Calculated properties

K2LiPS4 (Fddd, #70)
functional: r2SCAN+rVV10
formation energy from the elements: -1.11 eV per atom

ScRh6SiP3 (P-6, #174)
functional: r2SCAN
interband ε2 averaged over 800–2500 nm: 31

SrBi2IrO6 (P21/c)
functional: r2SCAN shifted to the HSE06 gap
refractive index at 589 nm at 10° to the c axis: 2.22
refractive index at 589 nm for light polarized along b: 2.26
refractive index at 589 nm in a direction 23° from the a axis: 2.88

Pd6PtGe (Cmmm)
functional: r2SCAN
intraband plasma frequency: 3.91 eV
RMS Fermi velocity: 3.13 ×10⁵ m/s
electrical resistivity times electron MFP: 12.0 ×10⁻¹⁶ Ω m²
lowest plasma frequency ωp: 3.66 eV
largest intraband plasma frequency: 4.05 eV
resistivity–mean free path product along the best axis: 10.4 ×10⁻¹⁶ Ω m²